Computed values

At the r²SCAN level, wurtzite-type ZnO with cadmium substituted on 8.33% of the cation sites ((0001) film, -2% biaxial strain, one Zn44Cd4O48 SQS, single-domain) (remark: not checked against measurements) shows a piezoelectric stress constant e33 of 1.06 C/m², a piezoelectric stress constant e31 of -0.79 C/m², a piezoelectric stress constant e15 of -0.59 C/m² and a thin-film piezoelectric stress constant e31,f (clamped) of -1.31 C/m².
According to LDA, Mg-doped polar orthorhombic HfO2 (Pca2₁) with Mg on 6.25% of cation sites and charge-compensating vacancies on 3.12% of O sites ((111) thin film under -2% epitaxial strain, equal biaxial, one Hf30Mg2O62 SQS supercell, single-domain, Cartesian 1 along the longest lattice vector of the polar cell, 3 along +P with fluorite as the zero of polarization) (remark: not checked against measurements) has a piezoelectric stress constant e33 of -1.36 C/m², a piezoelectric stress constant e31 of -0.40 C/m², a piezoelectric stress constant e32 of -1.16 C/m², a piezoelectric stress constant e15 of 0.06 C/m² and a piezoelectric stress constant e24 of 0.75 C/m².
At the HSE level, Ca-doped polar orthorhombic Hf0.75Zr0.25O2 (Pca2₁) with Ca on 6.25% of cation sites and charge-compensating vacancies on 3.12% of O sites (0 GPa, Hf23Zr7Ca2O62 quasirandom supercell, single configuration, single domain, 1-axis on the long axis, 3-axis on the polarization vector as defined from cubic fluorite) (remark: not checked against measurements) shows a piezoelectric stress constant e33 of -1.00 C/m², a piezoelectric stress constant e31 of -1.30 C/m², a piezoelectric stress constant e32 of -1.40 C/m², a piezoelectric stress constant e15 of -0.24 C/m² and a piezoelectric stress constant e24 of 0.48 C/m².
According to LDA, cation-codoped polar orthorhombic Hf0.5Zr0.5O2 containing La (12.5% of cation sites) and Mo (6.25% of cation sites) (0 GPa, Hf13Zr13La4Mo2O64 quasirandom supercell, single configuration, single domain, 1-axis on the long axis, 3-axis on the polarization vector as defined from cubic fluorite) (remark: not checked against measurements) has a piezoelectric stress constant e33 of -1.78 C/m², a piezoelectric stress constant e31 of -0.83 C/m², a piezoelectric stress constant e32 of -0.60 C/m², a piezoelectric stress constant e15 of 0.00 C/m² and a piezoelectric stress constant e24 of 1.22 C/m².
According to r²SCAN, wurtzite GaN co-doped with Be (25% of cation sites) and Zr (25% of cation sites) (0 GPa, Ga24Be12Zr12N48 quasirandom supercell, single configuration, one polar domain) (remark: not checked against measurements) has a piezoelectric stress constant e33 of 1.75 C/m², a piezoelectric stress constant e31 of -0.21 C/m², a piezoelectric stress constant e15 of -0.04 C/m² and a thin-film piezoelectric stress constant e31,f (clamped) of -0.98 C/m².
At the GGA-PBEsol level, cation-codoped polar orthorhombic HfO2 containing Sc (9.38% of cation sites) and V (9.38% of cation sites) (0 GPa, Hf26Sc3V3O64 quasirandom supercell, single configuration, single domain, 1-axis on the long axis, 3-axis on the polarization vector as defined from cubic fluorite) (remark: not checked against measurements; functionals disagree widely) shows a piezoelectric stress constant e33 of -1.50 C/m².
At the GGA-PBEsol level, wurtzite-type ZnO with calcium substituted on 25% of the cation sites ((0001) film, -2% biaxial strain, one Zn36Ca12O48 SQS, single-domain) (remark: not checked against measurements) shows a piezoelectric stress constant e33 of 1.26 C/m², a piezoelectric stress constant e31 of -0.68 C/m², a piezoelectric stress constant e15 of -0.53 C/m² and a thin-film piezoelectric stress constant e31,f (clamped) of -1.43 C/m².
According to GGA-PBEsol, cation-codoped polar orthorhombic HfO2 containing La (3.12% of cation sites) and V (3.12% of cation sites) (0 GPa, Hf30LaVO64 quasirandom supercell, single configuration, single domain, 1-axis on the long axis, 3-axis on the polarization vector as defined from cubic fluorite) (remark: not checked against measurements) has a piezoelectric stress constant e33 of -1.73 C/m², a piezoelectric stress constant e31 of -2.66 C/m², a piezoelectric stress constant e32 of -1.81 C/m², a piezoelectric stress constant e15 of -0.42 C/m² and a piezoelectric stress constant e24 of 0.67 C/m².
At the r²SCAN+rVV10 level, wurtzite GaN co-doped with Ca (8.33% of cation sites) and Nb (4.17% of cation sites) (0 GPa, Ga42Ca4Nb2N48 quasirandom supercell, single configuration, one polar domain) (remark: not checked against measurements) shows a piezoelectric stress constant e33 of 1.01 C/m², a piezoelectric stress constant e31 of -0.44 C/m², a piezoelectric stress constant e15 of -0.30 C/m² and a thin-film piezoelectric stress constant e31,f (clamped) of -0.80 C/m².